GaInCu2O4 [P-3m1] / GGA-PBEsol / electron effective mass 0.46 m_e
Zn5MgSe6 [R3] / GGA-PBEsol / electron effective mass 0.11 m_e
Ga2AlAs3 [P3m1], +1.2% biaxial strain in the (0001) plane / PBEsol+D3(BJ) / electron effective mass 0.05 m_e
SrAl2ZrO6 [P4/mmm], at 4 GPa / r2SCAN+D3(BJ) / electron effective mass 0.63 m_e
monoclinic SnK2Cl6, biaxially strained by +2.4% in the (010) plane / GGA-PBEsol / electron effective mass 0.76 m_e
TiHfS4 [Pmmn] / GGA-PBEsol / electron effective mass 1.28 m_e
GeSe, two-dimensional structure, in-plane εxx = εyy = +0.75% / PW91 / electron effective mass 0.21 m_e
6H-SiC / GGA-PBE / electron effective mass 0.50 m_e [lab value: electron mass = 0.69 m_e (6H)]
TaYO4 [P-4m2] / WC (remark: doubtful) / electron effective mass 0.63 m_e
InYSc2O6 [R3], biaxially strained by +1.5% in the (0001) plane / r²SCAN / electron effective mass 0.53 m_e
Pb2Sn2SSe3 [Pm] / GLLB-SC / electron effective mass 0.22 m_e
laffittite (HgAgAsS3), biaxially strained by -0.5% in the (001) plane / mBJ / electron effective mass 0.58 m_e
MoSnPbO6 [P312] / GGA-PBEsol / electron effective mass 0.51 m_e
TiHfBaSrO6 [P4/mmm] / rSCAN / electron effective mass 0.71 m_e
Al3Ga2BN6 [P3m1] / r²SCAN / electron effective mass 0.29 m_e
MoCrO6 [Amm2], 6 GPa / GGA-PBE (remark: doubtful) / electron effective mass 0.84 m_e
SiO2 [Fddd] / GGA-PBEsol / electron effective mass 0.52 m_e [lab value: SiO2 (amorphous): electron mass = 0.5 m_e (film, tunnelling effective mass, thermally grown thin oxide, Fowler-Nordheim tunnelling)]
Sn2GeSi3N8 [Pm], +1% (001) biaxial strain, out-of-plane dimension fixed / GGA-PBEsol / electron effective mass 0.32 m_e
Pb4SSe2Te [Pm] / PW91 / electron effective mass 0.33 m_e
CdMnSe2 [Cm], -1.6% biaxial strain in the (010) plane / LDA / electron effective mass 0.15 m_e
Ta3SbO10 [Pm] / TPSS / electron effective mass 0.96 m_e
CdPbSSe [P6_3mc] / GGA-PBEsol / electron effective mass 0.29 m_e
AlB3N4 [R3m], at 4.5 GPa / PBE+D3 / electron effective mass 0.46 m_e
PbS, two-dimensional structure / r²SCAN / electron effective mass 0.17 m_e